Computed values

compound & space group & system & functional & remark & surface energy σ [J/m²] & experiment \\
\hline
WC-type NbN & P$\bar{6}$m2 & (11$\bar{2}$0) surface plane, d$_{slab}$ = 7.4 Å & r2SCAN meta-GGA & doubtful: it includes the strain energy of another functional's geometry & 3.17 & - \\
CoPt & R$\bar{3}$m & (11$\bar{2}$0) surface plane, d$_{slab}$ = 5.3 Å & DFT-LDA & - & 2.57 & - \\
B1 YAs & - & (001) surface plane, d$_{slab}$ = 11.7 Å & DFT (PBE) & - & 0.66 & - \\
CaF2-type CoSi$_{2}$ & - & (111) surface plane, d$_{slab}$ = 9.2 Å & DFT (PBEsol) & doubtful: it includes the strain energy of another functional's geometry & 1.75 & - \\
RuCuAl$_{4}$ & R$\bar{3}$m & (11$\bar{2}$0) surface plane, d$_{slab}$ = 8.1 Å & vdW-DF2 & doubtful: it includes the strain energy of another functional's geometry & 1.20 & - \\
B33 ZrNi & Cmcm & (001) surface plane, d$_{slab}$ = 6.0 Å & EAM (force field) & - & 2.03 & - \\
hexagonal Pt$_{2}$Si & - & (10$\bar{1}$0) surface plane, d$_{slab}$ = 16.9 Å & PET-OMat-S (machine-learned potential) & - & 1.40 & - \\
wurtzite InAs & P63mc & (11-20) surface, 6.4 Å film & PET-OMAD-S (machine-learned potential) & - & 0.50 & InAs (F-43m): surface energy 0.43 J/m² (single crystal, (110) face, indentation) \\
ZrMo$_{2}$N$_{3}$ & Cmc2$_{1}$ & (010) surface plane, d$_{slab}$ = 22.5 Å & MACE-MPA-0 (machine-learned potential) & - & 1.52 & - \\
NbTi & Cmmm & (100) surface plane, d$_{slab}$ = 9.7 Å & r2SCAN meta-GGA & doubtful: it includes the strain energy of another functional's geometry & 2.00 & - \\
LiC & Immm & (100) surface plane, d$_{slab}$ = 7.3 Å & PET-OMAD-S (machine-learned potential) & - & 0.55 & - \\
HfGeO4 & P2/c & (001) surface, 7.4 Å film & PET-MAD-S 1.6 (machine-learned potential) & - & 1.25 & - \\
Hg$_{2}$SeTe & P3m1 & (11$\bar{2}$0) surface plane, d$_{slab}$ = 4.6 Å & WC & doubtful: it includes the strain energy of another functional's geometry & 0.10 & - \\
HfTiO4 & P-421m & (001) surface, 12.3 Å film & DFT (PBE) & doubtful: it includes the strain energy of another functional's geometry & 1.75 & - \\
InGaAsSb & Pmm2 & (100) surface plane, d$_{slab}$ = 10.9 Å & DFT-LDA & doubtful: it includes the strain energy of another functional's geometry & 0.52 & - \\
GaVC2 & P63mc & (10-10) surface, 5.7 Å film & optB88-vdW & doubtful: it includes the strain energy of another functional's geometry & 1.46 & - \\